compound  symmetry  method  calculated Eg [eV]
ScZrMnSi2  C2/m  r2SCAN  0.00